{"formula": "Al3P2As", "sg": "Imm2", "xc": "r²SCAN+D3(BJ)-ATM", "G_VRH [GPa]": 49.52, "E_Hill [GPa]": 125.0, "Poisson's ratio νH in the Hill approximation": 0.262, "empirically predicted hardness HV [GPa]": 7.478, "longitudinal sound speed in the polycrystalline material [km/s]": 7.329}
{"formula": "HfZr2Ni3Al3", "sg": "#38", "case": "+1.5% (001) biaxial strain", "xc": "PBEsol", "cell volume per atom [Å³/atom]": 16}
{"formula": "PbCuOF", "sg": "#129", "xc": "SevenNet-0 (machine-learned potential)", "lowest optical phonon frequency at Γ (imaginary shown as negative) [cm-1]": -104.7}
{"formula": "Co2Si5P7", "sg": "#4", "xc": "PBE", "formation energy from the elements [eV per atom]": -0.3}
{"formula": "LaIr3", "sg": "#166", "xc": "LDA", "DOS within ~0.4 eV of EF [states/eV per atom]": 0.883}
{"formula": "In2AlAsSb2", "sg": "#156", "case": "+1% (0001) biaxial strain", "xc": "PBEsol+D3(BJ)", "calculated band gap [eV]": 0.0}
{"formula": "ZrSi2Ge3", "sg": "I-4m2", "xc": "MACE-MPA-0 (machine-learned potential)", "formation energy from the elements [eV per atom]": 0.2}
{"formula": "Pt2Mo2SeTe7", "sg": "Pm", "xc": "r²SCAN+rVV10", "mean bond length between the Pt site and its 8 nearest neighbours [Å]": 2.899}